DFT results

With CHGNet 0.3.0 (machine-learned potential), we obtain for the (001) facet of rock salt InN (7.0 Å thick layer) a surface energy of 0.22 J/m².
Calculations on the (110) facet of rock salt ScP (5.6 Å thick layer) with PBEsol yield a surface energy of 1.82 J/m².
With r²SCAN+rVV10, we obtain for the (010) facet of FeCoB2 [Amm2, orthorhombic] (4.3 Å thick layer) (remark: doubtful: it includes the strain energy of another functional's geometry) a surface energy of 3.39 J/m².
Calculations on the (11-20) surface of wurtzite CuCl [P63mc] (5.7 Å film) with LDA (remark: doubtful: it includes the strain energy of another functional's geometry) yield a surface energy of 0.14 J/m².
Calculations on the (11-20) facet of LiSbTe2 [P-3m1, trigonal] (4.3 Å thick layer) with PBE yield a surface energy of 0.23 J/m².
Calculations on the (100) facet of WGeSi [I4mm, tetragonal] (8.1 Å thick layer) with r2SCAN yield a surface energy of 2.43 J/m².
With PBE, we obtain for the (10-10) surface of V3CN2 [P-3m1] (5.1 Å film) a surface energy of 2.02 J/m².
With EAM (force field), we obtain for the (100) surface of TaMo [Cmmm] (8.1 Å film) a surface energy of 2.49 J/m².
Calculations on the (10-10) facet of Nb2CN [P-3m1, trigonal] (7.8 Å thick layer) with PBEsol yield a surface energy of 2.66 J/m².
With PET-OMat-S (machine-learned potential), we obtain for the (10-10) facet of Zn2SSe [P63mc, hexagonal] (6.7 Å thick layer) a surface energy of 0.38 J/m².
Calculations on the (100) surface of PtPdSi [C2/m] (6.5 Å film) with SevenNet-l3i5 (machine-learned potential) (remark: doubtful) yield a surface energy of 1.14 J/m².
With PBE, we obtain for the (100) surface of In3P2Sb [I-4m2] (4.3 Å film) (remark: doubtful: it includes the strain energy of another functional's geometry) a surface energy of 0.37 J/m².
Calculations on the (010) surface of OsSe2 [Pnnm] (6.0 Å film) with SevenNet-l3i5 (machine-learned potential) yield a surface energy of 0.83 J/m².
Calculations on the (100) surface of TaNiAl2 [I-4m2] (3.8 Å film) with LDA yield a surface energy of 1.96 J/m².
With SevenNet-0 (machine-learned potential), we obtain for the (100) facet of Y2BiO2 [I4/mmm, tetragonal] (9.7 Å thick layer) a surface energy of 0.64 J/m².
Calculations on the (110) surface of PtNi2 [I4/mmm] (7.5 Å film) with PBEsol yield a surface energy of 2.41 J/m².
Calculations on the (10-10) facet of ZrS [P63/mmc, hexagonal] (11.6 Å thick layer) with r²SCAN+SOC (remark: doubtful: it includes the strain energy of another functional's geometry) yield a surface energy of 1.18 J/m².
With PBE, we obtain for the (110) facet of rock salt PbTe [Fm-3m, cubic] (13.6 Å thick layer) (remark: doubtful: it includes the strain energy of another functional's geometry) a surface energy of 0.23 J/m².
With PBEsol, we obtain for the (010) facet of Fe3Co [Cmmm, orthorhombic] (6.0 Å thick layer) (remark: doubtful: it includes the strain energy of another functional's geometry) a surface energy of 2.75 J/m².
Calculations on the (110) facet of chalcopyrite ZnSnAs2 (4.1 Å thick layer) with WC (remark: doubtful: it includes the strain energy of another functional's geometry) yield a surface energy of 0.55 J/m².
Calculations on the (001) facet of TaB [Cmcm, orthorhombic] (7.9 Å thick layer) with PBE (remark: doubtful: it includes the strain energy of another functional's geometry) yield a surface energy of 3.50 J/m².
With PBEsol, we obtain for the (001) facet of CrB-type ZrPt (8.5 Å thick layer) a surface energy of 2.12 J/m².
Calculations on the (11-20) facet of GaAl4As4Sb [R3m, rhombohedral] (6.2 Å thick layer) with PET-MAD-S 1.6 (machine-learned potential) yield a surface energy of 0.77 J/m².
With SCAN, we obtain for the (010) surface of SiO2 [Pna21] (14.2 Å film) (remark: doubtful: it includes the strain energy of another functional's geometry) a surface energy of 2.15 J/m². Experimentally, SiO2 (amorphous) has a mean surface energy of 0.26 J/m² (296 K, total surface energy (enthalpy), heat of solution).
Calculations on the (010) surface of brookite TiO2 [Pbca] (9.3 Å film) with LDA yield a surface energy of 1.33 J/m². Measurements on TiO2 (brookite, Pbca) find a mean surface energy of 1 J/m² (calorimetry).
With LDA, we obtain for the (10-10) facet of WMo2 [P-3m1, trigonal] (7.7 Å thick layer) (remark: doubtful: it includes the strain energy of another functional's geometry) a surface energy of 3.73 J/m².
Calculations on the (11-20) facet of GaAlP2 [P3m1, trigonal] (5.7 Å thick layer) with PET-OMAD-S+D3(BJ) (machine-learned potential) yield a surface energy of 1.19 J/m².
Calculations on the (100) facet of epsilon-Au3In (7.1 Å thick layer) with revPBE+D3 (remark: doubtful: it includes the strain energy of another functional's geometry) yield a surface energy of 1.52 J/m².
Calculations on the (100) facet of NaAlSi [P4/nmm, tetragonal] (8.2 Å thick layer) with PBEsol yield a surface energy of 0.70 J/m².
With PBEsol, we obtain for the (110) facet of MgV2O6 [C2/m, monoclinic] (9.8 Å thick layer) a surface energy of 0.58 J/m².
Calculations on the (110) facet of TaTi [Pm-3m, cubic] (9.3 Å thick layer) with MACE-MPA-0 (machine-learned potential) yield a surface energy of 1.72 J/m².
With PBE, we obtain for the (110) facet of B2 PdCu [Pm-3m, cubic] (14.7 Å thick layer) (remark: doubtful: it includes the strain energy of another functional's geometry) a surface energy of 1.54 J/m².